r²SCAN predicts that a (111) slab of Er2CuGa in P4/mmm has an E_vac − EF of 3.51 eV.